Calculated properties

We ran r2SCAN+SOC on Hf_Ti in MgTi3N [R-3m, No. 166] (sublattice concentration 1/21) (remark: doubtful: it includes the strain energy of another functional's geometry) and found that its energy of substitution is 0.27 eV.
We ran r2SCAN on F substituting for O (site 4 of 8) in HfNb2TiO8 [Pm] (1 in 16) (remark: doubtful) and found that its energy of substitution is 0.77 eV.
We ran PET-OMat-S (machine-learned potential) on Sr_Zr in Zr2Si [I4/mcm, No. 140] (sublattice concentration 1/16) and found that its energy of substitution is 2.93 eV.
When Ca substituting for Rh in TiRh3 [Pm-3m] (1 in 24) is calculated with PBEsol, the energy of substitution is 2.26 eV.
When Ni_Pd in Ba4Pd3 [I-43d, No. 220] (sublattice concentration 1/12) is calculated with r2SCAN, the energy of substitution is 1.75 eV.
When Mo_Hf in Hf2Zr3CrN6 [P-3m1, No. 164] (sublattice concentration 1/6) is calculated with HSE06, the energy of substitution is 2.65 eV.
We ran r2SCAN on La substituting for Sr in Sr2Pt3NiAl4 [C222] (1 in 6) and found that its energy of substitution is -0.64 eV.
When Hf_Y in YPtSi [Pnma, No. 62] (sublattice concentration 1/8) is calculated with r2SCAN, the energy of substitution is 0.76 eV.
When Si substituting for C in Y2CN2O2 [P63/mmc] (1 in 6) is calculated with SevenNet-l3i5 (machine-learned potential), the energy of substitution is 2.07 eV.
We ran r2SCAN+SOC on Zn substituting for Al in Ba3AlO5 [I4/mcm] (1 in 8) (remark: doubtful: it includes the strain energy of another functional's geometry) and found that its energy of substitution is 6.28 eV.
We ran PET-MAD-S 1.6+D3(BJ) (machine-learned potential) on Na substituting for Sr (6-fold site) in Sr3Ga2As4 [C2/c] (1 in 12) and found that its energy of substitution is 1.76 eV.
We ran MACE-MPA-0 (machine-learned potential) on Ni_Pd (13-fold site) in Pd2Bi [P-62m, No. 189] (sublattice concentration 1/18) and found that its energy of substitution is 0.95 eV.
When Zr_Ta (site 1 of 2) in 6R-TaSe2 [R3m, No. 160] (sublattice concentration 1/8) is calculated with r2SCAN+SOC (remark: doubtful: it includes the strain energy of another functional's geometry), the energy of substitution is -1.69 eV.
When Pb_Ge in Na2Ga2GeS6 [Fdd2, No. 43] (sublattice concentration 1/4) is calculated with r2SCAN+rVV10 (remark: doubtful: it includes the strain energy of another functional's geometry), the energy of substitution is 1.32 eV.
We ran r2SCAN on In_Al (site 1 of 3) in Pd13Al9 [P-3m1, No. 164] (sublattice concentration 1/18) and found that its energy of substitution is 0.77 eV.
We ran r2SCAN+rVV10 on Au_Cu (next to 12 Cu) in AgCu4 [I4/mmm, No. 139] (sublattice concentration 1/20) and found that its energy of substitution is -0.17 eV.